Task: estimate the LDA result for CsKMg2As2 (space group P4mm).
Answer: electron effective mass m* 0.12 mₑ

Task: estimate the DD-r2SCANH result for RhTe6Br3 (space group R-3c).
Answer: calculated largest eigenvalue gap in the neighborhood of the Fermi level 1.780 eV and calculated gap between the highest occupied and lowest unoccupied levels 1.780 eV

Q: What does rMS-RPBEl give for the (010) surface of BaCaSi (space group Pnma) (5.0 Å film)?
A: The workfunction is 1.7 eV.

Q: What does PET-OMat-S (machine-learned potential) give for BiP₃S₄Y₄ (space group I4̄2m)?
A: The max. Γ phonon freq. (computed cell) is 275.1 cm-1.

Q: What does PET-MAD-S 1.6 (machine-learned potential) give for Pb incorporated on the Bi sublattice in AuBiPd₂ (space group Fm3̄m) (1/8 substitution)?
A: The ΔE_sub is -0.1 eV.

Task: estimate the r2SCAN result for CrNa₃O₄ (space group I4̄2m).
Answer: net magnetic moment μ 0.1 μ_B/atom

Q: What does HSE06 give for PSbSnSr₂(010) (space group P2₁/m) (slab thickness = 13.2 Å)?
A: The ionization potential is 4.0 eV.

Task: estimate the PBEsol result for Cd₂HgMgTe₄ (space group R3m).
Answer: lowest optical phonon frequency at Γ (imaginary shown as negative) 20.95 cm-1

Q: What does HSE06 give for neutral As on the Se site in As₄PSe₃Y₈ (space group R3̄m) (simulation box of 32 atoms)?
A: The DOS within ~0.4 eV of E_F is 0.226 states/eV per atom.

Task: estimate the r2SCAN result for a neutral N vacancy in AgBa₂IrN (space group P4/mmm) (simulation box of 30 atoms).
Answer: DOS within ~0.4 eV of E_F 0.445 states/eV per atom

Task: estimate the PET-OMat-S (machine-learned potential) result for GaInMoNi₁₂V (space group I4mm).
Answer: VRH shear modulus G 84.46 GPa, aggregate Young's modulus Y (VRH) 220.3 GPa, max. Γ phonon freq. (computed cell) 281.6 cm-1, mixing energy relative to VMoNi₁₂In₂ and VMoNi₁₂Ga₂ in the I4/mmm structure 7.264 meV/atom, Poisson's ratio (Voigt–Reuss–Hill average) 0.304 and polycrystalline longitudinal sound velocity 5.752 km/s

Q: What does PET-MAD-S 1.6 (machine-learned potential) give for BeS₅Zn₄ (space group R3m)?
A: The bulk modulus is 78 GPa.

Task: estimate the r2SCAN result for F₅KRb₄(001) (space group I4/m) (slab thickness = 11.1 Å).
Answer: electron affinity χ 0.3 eV

Task: estimate the PBEsol result for Mo₃Nb₂Ti(010) (space group Cmm2) (slab thickness = 11.3 Å).
Answer: workfunction 4.6 eV

Q: What does SevenNet-0 (machine-learned potential) give for the neutral Ga self-interstitial in AlGa₃Sb₄ (space group P4̄m2) (pure-element reservoirs, 32-atom supercell)?
A: The energy of formation is 1.3 eV.

Task: estimate the PBEsol result for Ru incorporated on the Fe sublattice (next to 6 Fe, 2 Ni and 4 Pt) in Fe₃Ni₃Pt₂ (space group P4mm) (1/12 substitution).
Answer: ΔE_sub 0.6 eV

Q: What does PET-OMat-S (machine-learned potential) give for Be₂N₃Sb (space group Cmc2₁)?
A: The bulk modulus is 162 GPa.

Q: What does PBEsol give for HfSi (space group Fm3̄m)?
A: The DOS within ~0.4 eV of E_F is 0.287 states/eV per atom, the VRH shear modulus G is 43.53 GPa, the aggregate Young's modulus Y (VRH) is 117.3 GPa, the C11 is 305.0 GPa, the C12 is 39.50 GPa and the C44 is 15.84 GPa.

Q: What does PBEsol+D3(BJ) give for CdAl4P4S (space group Cm)?
A: The directionally averaged hole effective mass (harmonic mean) is 0.385 mₑ.

Task: estimate the PBEsol result for Ge₃NiTi₄(101) (space group I4/mcm) (slab thickness = 11.0 Å).
Answer: workfunction 4.1 eV

Q: What does HSE06 give for AgBr₄ClPb₂(100) (space group C2/m) (slab thickness = 11.9 Å)?
A: The electron affinity χ is 4.1 eV.

Task: estimate the r2SCAN result for the (010) surface of Sr5N2S2 (space group C2/m) (9.7 Å film).
Answer: γ_surf 0.7 J/m²

Q: What does HSE06 give for a neutral In vacancy (site 1 of 3) in AlIn₅Sb₆ (space group P4̄m2) (pure-element reservoirs, 24-atom supercell) (remark: doubtful: it includes the strain energy of another functional's geometry)?
A: The energy of formation is 3.3 eV.

Q: What does r2SCAN+rVV10 give for AlAs₄Ga₃In₂Sb₂ (space group P1)?
A: The directionally averaged hole effective mass (harmonic mean) is 0.102 mₑ and the mixing energy relative to InAl₂As₂Sb and InGa₂As₂Sb in the Cm structure is -2.357 meV/atom.